Computed values

| compound | case | functional | remark | result |
|---|---|---|---|---|
| C3≡Si• dangling bond near the SiO2/4H-SiC(11-20) interface | 0.8 Å into the 4H-SiC from interface 1, total charge 0, reaction: Si-H + H′2 → Si-H′ + HH′ | r2SCAN + transition-state theory with a kT/h prefactor | one path at one site in one model; an end point may not be fully relaxed; the same calculation in HSE06 missed its lab check | log10 of the ZPE-corrected forward rate constant in s⁻¹ at 125 °C -21.1; log10 of the ZPE-corrected forward rate constant in s⁻¹ at 400 °C -7.0 |
| a Ga dangling bond (backed by three As) near the interface of Al2O3 on In0.5Ga0.5As(110) | 0.8 Å into the In0.5Ga0.5As from interface 2, the lower (110) face of In0.5Ga0.5As against Al2O3, total charge 0, reaction: Ga-H → H in one of that atom's back bonds | r2SCAN + transition-state theory with a kT/h prefactor | one path at one site in one model; the bonds that change differ from those named; not checked against measurements | log10 of the ZPE-corrected forward rate constant in s⁻¹ at 125 °C -4.5; log10 of the ZPE-corrected forward rate constant in s⁻¹ at 400 °C 2.8; log10 of the reverse-reaction rate per second with zero-point vibrational energy correction, 125 °C 9.0; log10 of the reverse-reaction rate per second with zero-point vibrational energy correction, 400 °C 10.8 |
| near-interface Ga dangling bond backed by three N, Al2SiO5 on GaN(0001) | 0.9 Å into the GaN from interface 1, the Ga face, (0001), of GaN against Al2SiO5, total charge 0, reaction: among the atoms of Ga• + H2, a step that breaks H-H and forms Ga-H | LC-ωPBE + transition-state theory with a kT/h prefactor | one path at one site in one model; a more direct path may be much lower; not checked against measurements | log10 of the ZPE-corrected forward rate constant in s⁻¹ at 125 °C 8.5; log10 of the ZPE-corrected forward rate constant in s⁻¹ at 400 °C 10.5 |
| regular Hf-O bond near the interface of HfSiO4 on Si(001) | 1.4 Å into the amorphous HfSiO4 from interface 1, the upper (001) face of Si against HfSiO4, total charge 0, reaction: Hf-O + H2 → Hf-H + H-O | r2SCAN+rVV10 + transition-state theory with a kT/h prefactor | one path at one site in one model; not checked against measurements | log10 of the ZPE-corrected forward rate constant in s⁻¹ at 125 °C -20.8; log10 of the ZPE-corrected forward rate constant in s⁻¹ at 400 °C -6.8; log10 of the reverse-reaction rate per second with zero-point vibrational energy correction, 125 °C 10.0; log10 of the reverse-reaction rate per second with zero-point vibrational energy correction, 400 °C 11.4 |
| an O vacancy near the interface of HfO2 on Si(001) | 6.5 Å into the amorphous HfO2 from interface 1, the upper (001) face of Si against HfO2, total charge +1, reaction: H in the O vacancy → the vacancy + H on a nearby anion | HSE06 + transition-state theory with a kT/h prefactor | one path at one site in one model; not checked against measurements | log10 of the ZPE-corrected forward rate constant in s⁻¹ at 125 °C -17.1; log10 of the ZPE-corrected forward rate constant in s⁻¹ at 400 °C -4.6 |
| regular Ga-O bond near the interface of SiO2-covered polar GaN faces | 0.0 Å into the GaN from interface 1, the Ga face, (0001), of GaN against SiO2, total charge 0, reaction: among the atoms of Ga-O + HF, a step that breaks Ga-O, Ga-F and O-H and forms Ga-F, Ga-O and O-H | RPBE + transition-state theory with a kT/h prefactor | one path at one site in one model; a more direct path may be much lower; may include a change elsewhere in the stack; not checked against measurements | log10 of the ZPE-corrected forward rate constant in s⁻¹ at 125 °C 9.6; log10 of the ZPE-corrected forward rate constant in s⁻¹ at 400 °C 11.2; log10 of the reverse-reaction rate per second with zero-point vibrational energy correction, 125 °C 0.1; log10 of the reverse-reaction rate per second with zero-point vibrational energy correction, 400 °C 5.6 |
| O vacancy near the interface of SiO2 deposited on the polar faces of Al0.25Ga0.75N | 5.9 Å into the amorphous SiO2 from interface 1, the metal face, (0001), of Al0.25Ga0.75N against SiO2, total charge +1, reaction: among the atoms of Si-H-Si, a step that breaks O-Si and Si-H and forms Ga-O and O-H | HISS + transition-state theory with a kT/h prefactor | one path at one site in one model; a more direct path may be much lower; may include a change elsewhere in the stack; more than one step, with one saddle converged; not checked against measurements | log10 of the ZPE-corrected forward rate constant in s⁻¹ at 125 °C -34.6; log10 of the ZPE-corrected forward rate constant in s⁻¹ at 400 °C -15.0; log10 of the reverse-reaction rate per second with zero-point vibrational energy correction, 125 °C 7.5; log10 of the reverse-reaction rate per second with zero-point vibrational energy correction, 400 °C 9.9 |
| Ge_2Si≡Ge• centre near the interface of SiO2 on relaxed Si0.25Ge0.75(001) | 0.5 Å into the Si0.25Ge0.75 from interface 2, total charge -1, reaction: Ge-H + H in a bond of the channel → bare Ge + H2 | HISS + transition-state theory with a kT/h prefactor | one path at one site in one model; the bonds that change differ from those named; the same calculation in HSE06 missed its lab check | log10 of the ZPE-corrected forward rate constant in s⁻¹ at 125 °C -3.2; log10 of the ZPE-corrected forward rate constant in s⁻¹ at 400 °C 3.6 |